First-principles data

transition-state theory on r2SCAN+rVV10 run on OH-terminated amorphous SiO2 (4.1 OH nm⁻²), bis(ethylcyclopentadienyl)ruthenium adsorbed on a full inhibitor layer of butyltrihydroxysilane (bound by Si(nBu)(OH)3 + H* → SiC4H11O2* + H2O; 2.8 per nm²), 1.45 nm² cell (remark: not checked against measurements; one patch of a glass that a learned potential made; the slab has a lower form; with estimated vibrations) finished: Arrhenius activation energy Ea,des for desorption of the intact molecule, T = 250 °C = 0.76 eV, log10(A_des / s⁻¹) for molecular desorption at 250 °C = 18.2, common logarithm of k_des in s⁻¹ for the molecularly adsorbed species leaving intact at 150 °C = 9.1, common logarithm of k_des in s⁻¹ for the molecularly adsorbed species leaving intact at 250 °C = 10.9, common logarithm of k_des in s⁻¹ for the molecularly adsorbed species leaving intact at 350 °C = 12.0
transition-state theory on rev-vdW-DF2//r2SCAN+rVV10 run on amorphous Si3N4 with surface densities of 4.3 NH2 and 4.3 NH per nm², Mo(CO)6 adsorbed on a full inhibitor layer of 1,2,4-triazole (bound by triazole + NH2* → C2H2N3* + NH3; 3.4 per nm²), 1.16 nm² cell (remark: not checked against measurements; one patch of a glass that a learned potential made; the slab has a lower form; with estimated vibrations) finished: Arrhenius activation energy Ea,des for desorption of the intact molecule, T = 250 °C = 0.42 eV, common logarithm of k_des in s⁻¹ for the molecularly adsorbed species leaving intact at 150 °C = 11.4, common logarithm of k_des in s⁻¹ for the molecularly adsorbed species leaving intact at 250 °C = 12.4, common logarithm of k_des in s⁻¹ for the molecularly adsorbed species leaving intact at 350 °C = 13.0